Crystal; Space group; System; Method; Remark; Result
calcium magnesium sulfide (Ca2MgS3); Immm, no. 71; (100) facet, 11.6 Å thick film; HSE06 hybrid DFT; -; "average nearest-neighbor distance ⟨dNN⟩ 2.604 Å; film thickness (nucleus to nucleus) 9.908 Å; shortest interatomic distance d_min 2.406 Å"
Co-Ni compound Co4Ni; I4/m, no. 87; (110) facet, 11.6 Å thick film; vdW-DF-C09; -; net spin moment 1.45 μB/atom
titanium gallium carbide (Ti3GaC); Pm-3m, no. 221; neutral C vacancy (V(C)), 40 atoms/cell; GGA-PBEsol; -; density of states N(E) averaged over approximately EF ± 0.4 eV 0.767 states/eV per atom
Al3As6In4Sb; Cm, no. 8; Zn incorporated on the In sublattice (Zn(In)) (site 1 of 4), substituted fraction x = 1/12; r2SCAN meta-GGA; -; energy of substitution 0.65 eV
cesium potassium telluride (CsKTe); P4/nmm, no. 129; -; r2SCAN meta-GGA; -; "G_Hill 5.61 GPa; VRH Young's modulus 14.70 GPa; stiffness matrix element C11 21.80 GPa; stiffness matrix element C12 5.39 GPa; stiffness matrix element C13 10.48 GPa; stiffness matrix element C33 20.90 GPa"
ordered InAs0.4Sb0.6; C2/m, no. 12; neutral Sb-on-In antisite (Sb(In)) (site 1 of 3), 30 atoms per supercell, pure elements as reference; DFT-LDA; doubtful: it includes the strain energy of another functional's geometry; E_f 0.18 eV
ordered InAs0.2Sb0.8; Cm, no. 8; -; HISS+SOC; -; calculated Eg (direct) 0.231 eV
Bi2TeO5; Aem2; Hf substituting for Bi (3-fold site), 1 in 8; DFT-LDA; doubtful: it includes the strain energy of another functional's geometry; energy of substitution -5.54 eV